{"formula": "MnP-structured NiSi(010) with a thin TaN capping layer made by melt-quenching", "case": "layer coverage 44 nm⁻², mean over 2 configurations, surface supercell area 114 Å²", "xc": "LAK + Boltzmann transport", "remark": "the same calculation in r2SCAN missed its lab check on pure metals; a learned potential made the layer", "diffuse scattering fraction 1 - p (0 for specular scattering)": 0.907, "surface-scattering contribution to the resistivity–thickness product per surface, thick-film limit, averaged over current directions [μΩ cm nm]": 19.73, "thickness-normalized surface resistivity contribution, Δρ·t per surface, thick film, [100] current direction [μΩ cm nm]": 15.17, "thickness-normalized surface resistivity contribution, Δρ·t per surface, thick film, [001] current direction [μΩ cm nm]": 24.29}